amorphous oxide with a metal composition of In:Ga:Zn = 4:1:1, In atom (neighbours O at 2.09, 2.10, 2.16, 2.17 and 2.18 Å; nearest metal Zn at 2.94 Å; 3.63 Å from the defect) at interstitial H (charge 0; as H on metal; nearest metals Zn at 1.7 Å, In at 2.5 Å, In at 2.7 Å, Zn at 2.9 Å and In at 3.1 Å) | r²SCAN (remark: a learned potential made the glass; the structure isn't a minimum in HSE06; this method's Ga and In couplings were 30 to 70% too small in two measured radicals; the isotropic part lacks core polarization; this form is never the stable one in HSE06) | a_iso(¹¹⁵In): -34.8 MHz | principal hyperfine parameter A_ii of ¹¹⁵In (smallest in magnitude): -33.9 MHz | ¹¹⁵In hyperfine interaction along the principal axis of second-strongest coupling: -34.8 MHz | A_max(¹¹⁵In) (hyperfine principal value of largest magnitude): -35.5 MHz
bare Ge(100), with buckled dimers (p(2×2)), reaction Hf(NEtMe)4 → Hf(NEtMe)3* + NEtMe* (dissociative adsorption), 1.28 nm² supercell | r²SCAN+rVV10 (remark: crowded by its periodic images) | zero-point vibrational contribution to the activation energy out of the adsorbed precursor state: 0.00 eV | ZPE(TS) − ZPE(separated reactants): 0.03 eV